An In atom (bonded to 5 O; 3.09 Å from the defect) at interstitial H (charge -1; as H on metal; nearest metals Zn at 1.6 Å, Zn at 2.6 Å, Ga at 2.7 Å, Zn at 3.1 Å and In at 3.1 Å) in a-InGaZnO4 at a low density of 5.24 g/cm³ was studied in LAK on r2SCAN geometries (remark: such values missed their lab check, which had only other elements; a learned potential made the glass; usually not the lowest form at this charge), where its quadrupole coupling C_Q of ¹¹⁵In equals 162 MHz.
An In atom (bonded to 5 O; 3.16 Å from the defect) at an O vacancy holding two H (charge +2; as one H on metal and a hydroxyl; the missing O was bonded to 3 In; nearest metals In at 1.8 Å, In at 2.2 Å, In at 2.3 Å, In at 3.7 Å and In at 3.7 Å) in amorphous ternary oxide containing indium and gallium in a mole ratio of 3 to 1 was studied in LAK on r2SCAN geometries (remark: such values missed their lab check, which had only other elements; a learned potential made the glass), where its quadrupole coupling C_Q of ¹¹⁵In equals -414 MHz.
Within HSE06 on r2SCAN geometries, an In atom (bonded to 5 O; 3.68 Å from the defect) at interstitial H (charge -1; as a hydroxyl; nearest metals Ga at 2.4 Å, Zn at 2.5 Å, In at 2.6 Å, Zn at 2.7 Å and Ga at 3.1 Å) in amorphous In-Ga-Zn oxide (In:Ga:Zn = 2:1:1) (remark: such values missed their lab check, which had only other elements; a learned potential made the glass; metals trap two of the electrons, and in HSE06 such forms are almost never as stable as charge +1; includes a lasting rearrangement of the glass) is found to have a quadrupole coupling C_Q of ¹¹⁵In of -218 MHz.
An In atom (bonded to 5 O; to 6 O without the defect; 2.65 Å from the defect) at an O vacancy (charge +2; the missing O was bonded to 3 In and 1 Zn; nearest metals In at 2.4 Å, In at 2.6 Å, Zn at 2.6 Å, In at 2.7 Å and In at 3.3 Å) in amorphous In-Ga-Zn oxide (In:Ga:Zn = 4:1:1) was studied in DFT-r2SCAN (remark: such values missed their lab check, which had only other elements; a learned potential made the glass), where its quadrupole coupling C_Q of ¹¹⁵In equals 226 MHz and its field-gradient asymmetry η equals 0.88.
An In atom (bonded to 5 O at 2.09 to 2.22 Å) in amorphous ternary oxide containing indium and zinc in a mole ratio of 1 to 5 (defect-free, melt-quenched sample 2) was studied in LAK on r2SCAN geometries (remark: such values missed their lab check, which had only other elements; a learned potential made the glass), where its quadrupole coupling C_Q of ¹¹⁵In equals 126 MHz.
Within DFT-r2SCAN, an In atom (bonded to 5 O; 3.11 Å from the defect) at interstitial H (charge +1; as a hydroxyl; nearest metals Ga at 2.3 Å, Zn at 2.5 Å, Zn at 2.9 Å, In at 3.0 Å and In at 3.1 Å) in non-crystalline In–Ga–Zn oxide with [In]:[Ga]:[Zn] = 2:2:1 (remark: such values missed their lab check, which had only other elements; a learned potential made the glass; the sign means little, as η is near 1) is found to have a quadrupole coupling C_Q of ¹¹⁵In of -142 MHz and a field-gradient asymmetry η of 0.94.
An In atom (bonded to 5 O; 3.12 Å from the defect) at an O vacancy holding one H (charge +1; as H on metal; the missing O was bonded to 2 In and 1 Ga; nearest metals In at 2.0 Å, In at 2.1 Å, Ga at 2.8 Å, In at 3.1 Å and Ga at 3.2 Å) in amorphous ternary oxide containing indium and gallium in a mole ratio of 2 to 1 was studied in DFT-r2SCAN (remark: such values missed their lab check, which had only other elements; a learned potential made the glass; includes a lasting rearrangement of the glass), where its quadrupole coupling C_Q of ¹¹⁵In equals 143 MHz and its field-gradient asymmetry η equals 0.59.
An In atom (bonded to 7 O; to 6 O without the defect; 3.93 Å from the defect) at an O vacancy holding two H (charge 0; as two H on metals; the missing O was bonded to 4 In; nearest metals In at 2.1 Å, In at 2.2 Å, In at 2.7 Å, In at 3.0 Å and In at 3.5 Å) in amorphous ternary oxide containing indium and zinc in a mole ratio of 2 to 1 was studied in DFT-r2SCAN (remark: such values missed their lab check, which had only other elements; a learned potential made the glass; the structure isn't a minimum in HSE06), where its quadrupole coupling C_Q of ¹¹⁵In equals -171 MHz and its field-gradient asymmetry η equals 0.09.
An In atom (bonded to 6 O; 3.96 Å from the defect) at an O vacancy holding one H (charge -1; as H on metal; the missing O was bonded to 4 In; nearest metals In at 1.9 Å, In at 2.2 Å, In at 2.3 Å, In at 2.7 Å and Zn at 2.9 Å) in amorphous ternary oxide containing indium and zinc in a mole ratio of 1 to 2 was studied in HSE06 on r2SCAN geometries (remark: such values missed their lab check, which had only other elements; a learned potential made the glass; it may ionize in a larger cell; metals trap two of the electrons, and in HSE06 such forms are almost never as stable as charge +1), where its quadrupole coupling C_Q of ¹¹⁵In equals -149 MHz.
An In atom (bonded to 6 O; to 5 O without the defect; 2.89 Å from the defect) at interstitial H (charge +1; as a hydroxyl; nearest metals In at 2.4 Å, In at 2.4 Å, In at 2.8 Å, In at 2.9 Å and In at 3.3 Å) in amorphous-phase In2O3 was studied in LAK on r2SCAN geometries (remark: such values missed their lab check, which had only other elements; a learned potential made the glass; the sign means little, as η is near 1), where its quadrupole coupling C_Q of ¹¹⁵In equals 179 MHz.
Within DFT-r2SCAN, an In atom (bonded to 5 O at 2.08 to 2.18 Å) in non-crystalline In–Ga–Zn oxide with [In]:[Ga]:[Zn] = 5:1:6 (defect-free, melt-quenched sample 2) (remark: such values missed their lab check, which had only other elements; a learned potential made the glass) is found to have a quadrupole coupling C_Q of ¹¹⁵In of 173 MHz and a field-gradient asymmetry η of 0.08.
An In atom (bonded to 5 O at 2.05 to 2.19 Å) in amorphous In-Ga-Zn oxide (In:Ga:Zn = 4:2:3) (defect-free, quenched sample 6) was studied in HSE06 on r2SCAN geometries (remark: such values missed their lab check, which had only other elements; a learned potential made the glass), where its quadrupole coupling C_Q of ¹¹⁵In equals 242 MHz.
Within DFT-r2SCAN, an In atom (bonded to 5 O; 3.30 Å from the defect) at interstitial H (charge -1; as H on metal; nearest metals Zn at 1.7 Å, In at 1.9 Å, Zn at 2.3 Å, In at 2.7 Å and In at 3.3 Å) in non-crystalline In–Ga–Zn oxide with [In]:[Ga]:[Zn] = 3:1:1 (remark: such values missed their lab check, which had only other elements; a learned potential made the glass; usually not the lowest form at this charge; includes a lasting rearrangement of the glass) is found to have a quadrupole coupling C_Q of ¹¹⁵In of -228 MHz and a field-gradient asymmetry η of 0.42.
An In atom (bonded to 5 O; 3.73 Å from the defect) at an O vacancy (charge 0; the missing O was bonded to 2 In and 1 Ga; nearest metals In at 1.6 Å, In at 1.8 Å, Ga at 2.2 Å, Ga at 3.6 Å and Ga at 3.7 Å) in amorphous In-Ga oxide (In:Ga = 1:1) was studied in HSE06 on r2SCAN geometries (remark: such values missed their lab check, which had only other elements; a learned potential made the glass), where its quadrupole coupling C_Q of ¹¹⁵In equals -370 MHz.
An In atom (with a share of the trapped electrons; neighbours O at 2.08, 2.11 and 2.17 Å; nearest metal In at 2.69 Å; 2.64 Å from the defect) at an O vacancy holding one H (charge -1; as H on metal; the missing O was bonded to 3 In; nearest metals In at 2.1 Å, In at 2.2 Å, In at 2.3 Å, In at 2.6 Å and In at 3.6 Å) in amorphous In-Ga-Zn oxide (In:Ga:Zn = 10:1:1) was studied in DFT-r2SCAN (remark: such values missed their lab check, which had only other elements; a learned potential made the glass; it may ionize in a larger cell; metals trap two of the electrons, and in HSE06 such forms are almost never as stable as charge +1), where its quadrupole coupling C_Q of ¹¹⁵In equals 95 MHz and its field-gradient asymmetry η equals 0.33.
An In atom (bonded to 6 O; 3.94 Å from the defect) at an O vacancy holding one H (charge -1; as H on metal; the missing O was bonded to 1 Ga and 2 Zn; nearest metals Zn at 2.0 Å, Zn at 2.0 Å, Ga at 2.1 Å, In at 2.6 Å and Ga at 3.3 Å) in amorphous In-Ga-Zn oxide (In:Ga:Zn = 5:1:3) was studied in LAK on r2SCAN geometries (remark: such values missed their lab check, which had only other elements; a learned potential made the glass; metals trap two of the electrons, and in HSE06 such forms are almost never as stable as charge +1), where its quadrupole coupling C_Q of ¹¹⁵In equals 142 MHz.